monoclinic O2Zr in No. 14, defect pair of an Y atom occupying a Zr lattice site and a Ge atom occupying a Zr lattice site, charge 0, spin 1/2, about C1 symmetry, nucleus: O with 3 Zr at 2.05 to 2.17 Å, 2.74 Å from the atom with the most spin by DD-PBE0 on HSE06 geometries (remark: a lower, rearranged state exists) => ¹⁷O hyperfine coupling (Axx + Ayy + Azz)/3 -2.65 MHz, ¹⁷O anisotropic hfi parameter (A∥ − a)/2 -3.25 MHz, ¹⁷O nuclear quadrupole coupling e²Qq/h -0.60 MHz, spin-up minus spin-down electron count in the atom's Voronoi cell 0.018 electrons
polar orthorhombic HfO2 in No. 29, defect pair of a N atom occupying an O lattice site and a C atom occupying an O lattice site, charge 0, spin 1/2, on the O site with 4 Hf at a mean 2.18 Å and the O site with 4 Hf at a mean 2.18 Å, about C1 symmetry, nucleus: O with 3 Hf at 2.04 to 2.15 Å, 2.73 Å from the atom with the most spin by HSE06 hybrid DFT (remark: the electron may be partly the host's own) => ¹⁷O hyperfine coupling (Axx + Ayy + Azz)/3 -8.31 MHz, ¹⁷O anisotropic hfi parameter (A∥ − a)/2 -4.43 MHz, ¹⁷O nuclear quadrupole coupling e²Qq/h 1.76 MHz, quadrupole asymmetry parameter 0.23, spin-up minus spin-down electron count in the atom's Voronoi cell 0.031 electrons, l = 0 projected spin population in the atom's PAW sphere 0.001 electrons
α-Al2O3, defect pair of a Ca atom occupying an Al lattice site and a C atom occupying an O lattice site, charge 0, spin 1/2, about C1 symmetry, nucleus: O with 3 Al at 1.82 to 2.07 Å, 2.38 Å from the atom with the most spin by PBEsol on HSE06 geometries (remark: this charge is never the stable one) => ¹⁷O hyperfine coupling (Axx + Ayy + Azz)/3 -70.9 MHz, ¹⁷O anisotropic hfi parameter (A∥ − a)/2 -21.0 MHz, ¹⁷O nuclear quadrupole coupling e²Qq/h 2.30 MHz, spin-up minus spin-down electron count in the atom's Voronoi cell 0.133 electrons